crystal & case & theory & remark & core-level Hf 4f7/2 binding-energy shift (relative to the substrate's own line) [eV] & initial-state part of the Hf 4f7/2 shift (relative to the substrate's own line) [eV] & final-state (screening) part of the Hf 4f7/2 shift (relative to the substrate's own line) [eV] \\
\hline
clean m-HfO$_{2}$(001) & surface Hf atom (bonded to 5 O, and to S of the adsorbate; 0.8 Å below the adsorbate-free surface's top heavy atom) beside intact adsorbed H2S, coverage 0.95 per nm² & r²SCAN ΔSCF on r²SCAN+rVV10 geometries & its lab check passed, but had no case like this; the surface is metastable, as it has a lower form; at best metastable, as a reacted form is lower; less sure for a transition metal in a compound & -0.01 & -0.12 & 0.11 \\